Simulation summary

Zr$_3$Au$_4$ (I4/mmm, no. 139) was studied in r2SCAN, where its density of states at the Fermi energy equals 0.43 per eV per atom. Within r2SCAN, Li2Cr2TiS6 (C2/m) is found to have an electric field gradient (EFG) V$_{zz}$ at lithium nuclei of 0.017 ×10²¹ V/m², a η$_Q$(Li) of 0.01, a Li NQCC (absolute value) of 0.017 MHz, a highest Li NQR frequency of 0.008 MHz, an electric field gradient (EFG) V$_{zz}$ at chromium nuclei of -1.10 ×10²¹ V/m² and a η$_Q$(Cr) of 0.55. ThGe$_2$ (Cmcm, no. 63) was studied in r2SCAN, where its unscreened Drude plasma energy equals 3.41 eV, its minimum principal-axis bare plasma energy ħω_p,min equals 2.00 eV, its lowest bulk plasmon energy equals 15.36 eV, its percentage of solar radiation absorbed by an opaque slab equals 43 %, its luminous transmittance of a 10 nm thick film equals 25 % and its width of the hyperbolic frequency range equals 0.00 eV. Rb$_2$Pa$_2$NpSe$_6$ (C2/m, no. 12) was studied in r2SCAN+rVV10, where its avg. Bader charge (Rb) equals 0.81 e, its avg. Bader charge (Pa) equals 2.00 e, its avg. Bader charge (Np) equals 1.80 e and its avg. Bader charge (Se) equals -1.24 e. Within r2SCAN, Eu$_3$(BO$_3$)$_2$F$_3$ (C2/c, no. 15) is found to have an E$_f$ of -3.27 eV atom⁻¹. Within r2SCAN+rVV10, C$_7$H$_5$NO$_5$Sr (P$\bar{1}$, no. 2) is found to have a shear modulus of elasticity of 15.6 GPa, a Young's modulus of 41.2 GPa, a Poisson ratio of 0.32, a density of 2.39 g cm⁻³, a bulk modulus (K) of 33.5 GPa and a universal anisotropy index A^U of 3.9. CoMn$_5$O$_{12}$ (C2/m, no. 12) was studied in r2SCAN+U+rVV10, where its Bader volume averaged over Co sites equals 6.9 Å^3, its Bader volume averaged over Mn sites equals 6.8 Å^3 and its Bader volume averaged over O sites equals 12.1 Å^3. Ag$_2$Au$_2$Zn (C2/c, no. 15) was studied in r2SCAN, where its d$_{NN}$(Au–Zn) equals 2.76 angstrom and its nearest-neighbour Ag–Ag distance equals 2.81 angstrom. ordered Sc$_3$SbTe$_{0.5}$Se$_{1.5}$ (C2/m, no. 12) was studied in r2SCAN, where its density of states at the Fermi energy equals 0.49 per eV per atom. YbCuW$_2$O$_8$ (P2/c, no. 13) was studied in r2SCAN, where its real permittivity ε′ at 633 nm equals 6.6 and its Im(ε) at 633 nm equals 0.89. Within r2SCAN+rVV10, CsAgHfSe$_3$ (P2$_1$/m, no. 11) is found to have a CBM effective mass of 0.77 m_0. Rb$_3$GaS$_3$ (C2/m, no. 12) was studied in r2SCAN+rVV10, where its calculated smallest direct gap equals 3.07 eV.